{"compound": "Co_2/bixbyite-In2O3(111) (bare)", "system": "minimum-energy geometry found, adsorbate–surface reaction allowed", "method": "DFT (PBEsol)", "remark": "the same calculation in r2SCAN+rVV10 missed its lab check; it reacts with the surface, and a lower structure may well be missing", "binding energy per atom against isolated adatoms (positive if bound) [eV]": 0.01, "energy per atom relative to the bulk metal [eV]": 1.59, "binding energy per atom against free atoms (positive if bound) [eV]": 4.23}
{"compound": "a 6-atom Re cluster on α-cristobalite SiO2(101) with 4.9 F per nm²", "system": "lowest form found, unreacted with the surface", "method": "DFT (PBEsol)", "remark": "the same calculation in r2SCAN+rVV10 missed its lab check; rests on an intact structure that is metastable against reacting with the surface", "binding energy per atom against isolated adatoms (positive if bound) [eV]": 4.99, "energy per atom relative to the bulk metal [eV]": 3.74, "binding energy per atom against free atoms (positive if bound) [eV]": 5.05, "energy to split into adsorbed clusters of 3 and 3 atoms [eV]": 11.07}
{"compound": "Al2 adsorbed on single-layer 1T-SnS2", "system": "lowest-lying isomer found, unreacted with the support", "method": "HSE06+D3(BJ)//r²SCAN+rVV10", "remark": "the same calculation in r2SCAN+rVV10 missed its lab check; the intact adatom is only metastable; rests on an intact structure that is metastable against reacting with the surface; the program warned about an electronic state", "binding energy per atom against isolated adatoms (positive if bound) [eV]": 0.14, "energy to detach one atom as an isolated adatom [eV]": 0.28}
{"compound": "Mg_4/θ-TaN(0001) with 1 ML NH occupying the next N sites", "system": "lowest-lying isomer found, unreacted with the support", "method": "r²SCAN+rVV10", "remark": "this method missed its lab check; rests on an intact structure that is metastable against reacting with the surface; the program warned about an electronic state; the slab's magnetism may be an artefact; an idealized termination", "binding energy per atom against isolated adatoms (positive if bound) [eV]": -0.31, "energy to detach one atom as an isolated adatom [eV]": -0.78, "energy per atom relative to the bulk metal [eV]": 0.13, "binding energy per atom against free atoms (positive if bound) [eV]": 1.69, "energy to split into adsorbed clusters of 2 and 2 atoms [eV]": -1.06}
{"compound": "Pd_2 adsorbed on pristine rutile TiO2(110)", "system": "lowest-lying isomer found, unreacted with the support", "method": "DFT (PBEsol)", "remark": "the same calculation in r2SCAN+rVV10 missed its lab check; depends on the slab's thickness", "binding energy per atom against isolated adatoms (positive if bound) [eV]": 0.42, "energy to detach one atom as an isolated adatom [eV]": 0.85, "energy per atom relative to the bulk metal [eV]": 2.16, "binding energy per atom against free atoms (positive if bound) [eV]": 2.28}
{"compound": "Bi_2 cluster on the clean ZrN(100) surface", "system": "lowest-lying isomer found, unreacted with the support", "method": "DFT (PBEsol)", "remark": "the same calculation in r2SCAN+rVV10 missed its lab check", "binding energy per atom against isolated adatoms (positive if bound) [eV]": -0.24, "energy to detach one atom as an isolated adatom [eV]": -0.47, "binding energy per atom against free atoms (positive if bound) [eV]": 2.85}
{"compound": "Zn5 cluster on Ag(111)", "system": "lowest-lying isomer found, unreacted with the support", "method": "DFT (PBEsol)", "remark": "the same calculation in r2SCAN+rVV10 missed its lab check", "binding energy per atom against isolated adatoms (positive if bound) [eV]": 0.19, "energy to detach one atom as an isolated adatom [eV]": 0.41, "energy per atom relative to the bulk metal [eV]": 0.28, "binding energy per atom against free atoms (positive if bound) [eV]": 1.30, "energy to split into adsorbed clusters of 3 and 2 atoms [eV]": 0.51}
{"compound": "a 4-atom Mn cluster on Ta(110)", "system": "lowest form found, unreacted with the surface", "method": "r²SCAN+rVV10", "remark": "this method missed its lab check", "binding energy per atom against isolated adatoms (positive if bound) [eV]": 0.08, "energy to detach one atom as an isolated adatom [eV]": 0.13, "binding energy per atom against free atoms (positive if bound) [eV]": 3.53, "energy to split into adsorbed clusters of 2 and 2 atoms [eV]": 0.25}
{"compound": "Zn_3 on 2D hexagonal BN (monolayer)", "system": "lowest-lying isomer found, unreacted with the support", "method": "r²SCAN+rVV10", "remark": "this method missed its lab check", "binding energy per atom against isolated adatoms (positive if bound) [eV]": 0.17, "energy to detach one atom as an isolated adatom [eV]": 0.42, "energy per atom relative to the bulk metal [eV]": 1.37, "binding energy per atom against free atoms (positive if bound) [eV]": 0.32}
{"compound": "a 3-atom Pd cluster on bare GaAs(110)", "system": "lowest form found, unreacted with the surface", "method": "DFT (PBEsol)", "remark": "the same calculation in r2SCAN+rVV10 missed its lab check; an atom lies within the surface; a much lower form may have been missed; rests on an intact structure that is metastable against reacting with the surface; the heaped form may be barely stable, or a saddle; the flat form isn't level", "binding energy per atom against isolated adatoms (positive if bound) [eV]": -0.07, "energy to detach one atom as an isolated adatom [eV]": -0.05, "energy per atom relative to the bulk metal [eV]": 0.35, "binding energy per atom against free atoms (positive if bound) [eV]": 4.09}
{"compound": "Zn_6 on clean Si(100)-p(2×2) with buckled dimers", "system": "lowest-lying isomer found, unreacted with the support", "method": "HSE06+D3(BJ)//r²SCAN+rVV10", "remark": "the same calculation in r2SCAN+rVV10 missed its lab check", "binding energy per atom against isolated adatoms (positive if bound) [eV]": 0.30, "binding energy per atom against free atoms (positive if bound) [eV]": 1.61, "energy to split into adsorbed clusters of 4 and 2 atoms [eV]": 0.62}
{"compound": "a 6-atom In cluster on monolayer MoSe2", "system": "lowest form found, unreacted with the surface", "method": "r²SCAN+rVV10", "remark": "this method missed its lab check; a larger cell may hold a lower, longer shape", "binding energy per atom against isolated adatoms (positive if bound) [eV]": 0.63, "binding energy per atom against free atoms (positive if bound) [eV]": 1.85, "energy to split into adsorbed clusters of 4 and 2 atoms [eV]": 1.31, "energy to split into adsorbed clusters of 3 and 3 atoms [eV]": 1.88}